First-principles data

monoclinic Bi₂PbSe₂Te₂ in P2/m, uniaxial strain ∥ [100]: -3% | rev-vdW-DF2 (remark: doubtful: the gap is so narrow that the bands may be inverted) | hole effective mass m_h* harmonically averaged over directions: 0.125 m_e
tetragonal AlCd₃Pt₄ in I4/mmm | SevenNet-0 (machine-learned potential) | modulus of rigidity (Hill average): 15.95 GPa | modulus of elasticity (Hill average): 46.21 GPa | stiffness matrix element C11: 168.5 GPa | stiffness matrix element C12: 136.6 GPa | stiffness matrix element C13: 163.6 GPa | stiffness matrix element C33: 185.6 GPa
triclinic C₂₀H₁₇N₃O₃ in P1, at 2 GPa | DD-RSH-CAM | computed E_g^dir: 5.583 eV
cubic BaHgPbSr in F-43m | DFT-PBEsol | aggregate compressional wave velocity V_P: 2.702 km s⁻¹ | polycrystalline shear wave velocity: 1.566 km s⁻¹ | θ_D from elastic constants: 159.3 K